DFT results

| Formula | Space group | Case | Method | Remark | Energy of defect formation with the Fermi level at the gap centre [eV] |
|---|---|---|---|---|---|
| Al3O3N | R-3m, No. 166 | substitutional S impurity at the N site, in the growth limit that most favours this defect | r2SCAN with HSE06 band edges | - | 1.72 |
| Li3NbO4 | P2/c, No. 13 | substitutional W impurity at the Nb site, in the growth limit that most favours this defect | r2SCAN with HSE06 band edges | further charges may be stable | -0.89 |